| formula | space group | system | method | formation energy [eV] |
|---|---|---|---|---|
| In2GaAs2Sb | P3m1, trigonal | neutral vacancy on the arsenic sublattice (next to 1 Ga and 3 In), 24-atom cell, from the pure elements | PET-OMat-S (machine-learned potential) | 2.17 |